Calculated properties

[B3LYP-D4/C-PCM with no outer waters] Co(H₂PO₄)₂(H₂O)₄⁺ (aq), octahedral, singlet, ligand bound by 2 phosphoryl O, protonated at phosphoryl O ×4; ligand, in any protonation state: phosphate: oxygen–hydrogen bond length for the most positive hydrogen = 0.975 Å, ZPVE = 483.9 kJ/mol, CN of Co = 6
[B3LYP-D4/C-PCM with no outer waters] [Ge(C₂H₄O₂)(OH)₄]²⁻ in aqueous solution, octahedral, singlet, ligand bound by 2 alcohol O; ligand, in any protonation state: ethylene glycol: oxygen–hydrogen bond length for the most positive hydrogen = 0.967 Å, ZPVE = 304.7 kJ/mol, CN of Ge = 6
[B3LYP-D4/C-PCM with no outer waters] [Co(C₃H₄N₂)(H₂O)₅]3+ cation in aqueous media, octahedral, singlet, ligand bound by 1 ring N, protonated at ring N; ligand, in any protonation state: imidazole (remark: a species may have a lower form): oxygen–hydrogen bond length for the most positive hydrogen = 0.976 Å, ZPVE = 541.0 kJ/mol, CN of Co = 6
[B3LYP-D4/C-PCM with no outer waters] [Ce(NO₃)(OH)(H₂O)₆]2+ cation in aqueous media, distorted capped square antiprismatic, singlet, ligand bound by 2 O; ligand, in any protonation state: nitrate: oxygen–hydrogen bond length for the most positive hydrogen = 0.972 Å, ZPVE = 450.2 kJ/mol, CN of Ce = 9
[B3LYP-D4/C-PCM with no outer waters] aqueous [B(C₆H₅O₇)(OH)]⁻ ion, tetrahedral, singlet, ligand bound by 1 alcohol O and 2 carboxyl O, protonated at carboxyl O; ligand, in any protonation state: citrate: oxygen–hydrogen bond length for the most positive hydrogen = 0.968 Å, ZPVE = 364.8 kJ/mol, CN of B = 4
[B3LYP-D4/C-PCM with no outer waters] aqueous [Ge(C₆H₅O₃)(OH)₄]⁻ ion, octahedral, singlet, ligand bound by 1 carbonyl O and 1 phenolic O; ligand, in any protonation state: maltolate: oxygen–hydrogen bond length for the most positive hydrogen = 0.968 Å, ZPVE = 409.6 kJ/mol, CN of Ge = 6
[B3LYP-D4/C-PCM with no outer waters] aqueous [Hf(C4H6NO4)(OH)3(H2O)2], distorted octahedral, singlet, ligand bound by 1 carboxyl O, protonated at amine N; ligand, in any protonation state: L-aspartate: oxygen–hydrogen bond length for the most positive hydrogen = 0.970 Å, ZPVE = 525.2 kJ/mol, CN of Hf = 6
[B3LYP-D4/C-PCM with no outer waters] [Hg(NO₃)(OH)(H₂O)₂] (solvent: water), distorted seesaw, singlet, ligand bound by 1 O; ligand, in any protonation state: nitrate: oxygen–hydrogen bond length for the most positive hydrogen = 0.970 Å, ZPVE = 193.7 kJ/mol, CN of Hg = 4